Computed values

At the SevenNet-0 (machine-learned potential) level, Ni₂BiSb (nickel bismuth antimonide) (space group #187) shows a lowest q = 0 optical phonon frequency ν_opt (minus sign if imaginary) of 81.54 1/cm.
According to MACE-MPA-0 (machine-learned potential), TiPtSi₂ (titanium platinum silicide) (space group #123) has a lowest q = 0 optical phonon frequency ν_opt (minus sign if imaginary) of 73.69 1/cm.
At the GGA-PBE level, ScInN₂ (scandium indium nitride) (space group #123) (+1.5% uniaxial strain along [001]) shows a lowest q = 0 optical phonon frequency ν_opt (minus sign if imaginary) of 145.5 1/cm.
At the PET-MAD-S 1.6 (machine-learned potential) level, a nanosheet of InGaS₂ (indium gallium sulfide) shows a lowest q = 0 optical phonon frequency ν_opt (minus sign if imaginary) of 53.67 1/cm.
According to GGA-PBEsol, GeSiN₂O (space group #8) has a lowest q = 0 optical phonon frequency ν_opt (minus sign if imaginary) of 208.5 1/cm.
According to r2SCAN+rVV10, cubic SrTiO3 (space group Pm-3m) (+1% uniaxial strain along [110]) has a lowest q = 0 optical phonon frequency ν_opt (minus sign if imaginary) of -96.65 1/cm.
At the r²SCAN level, KAg₂PS₄ (space group #121) shows a lowest q = 0 optical phonon frequency ν_opt (minus sign if imaginary) of 34.85 1/cm.
At the MACE-MPA-0 (machine-learned potential) level, L1₀-ordered AuAg (-1.5% uniaxial strain along [100]) shows a lowest q = 0 optical phonon frequency ν_opt (minus sign if imaginary) of 84.18 1/cm.
According to PET-OMAD-S (machine-learned potential), WCrO₆ (tungsten chromium oxide) (space group #99) has a lowest q = 0 optical phonon frequency ν_opt (minus sign if imaginary) of -149.9 1/cm.
According to GGA-PBE, SnSiC₂ (space group #186) (-1.5% uniaxial strain along [0001], other dimensions held) has a lowest q = 0 optical phonon frequency ν_opt (minus sign if imaginary) of 83.34 1/cm and a direction-averaged optical dielectric constant of 8.329.
According to GGA-PBE, Sc₂GaN₃ (scandium gallium nitride) (space group #164) (-2.25% biaxial strain in the (0001) plane) has a lowest q = 0 optical phonon frequency ν_opt (minus sign if imaginary) of 117.5 1/cm.
According to SevenNet-l3i5 (machine-learned potential), LaYAl₂O₆ (lanthanum yttrium aluminum oxide) (space group #123) (+0.8% uniaxial strain along [001]) has a lowest q = 0 optical phonon frequency ν_opt (minus sign if imaginary) of -167.5 1/cm.